First-principles data

compound & symmetry & theory & formation enthalpy [eV atom⁻¹] \\
\hline
SeSr$_{4}$Te$_{3}$ & Pm$\bar{3}$m & DFT-PBEsol & -1.8 \\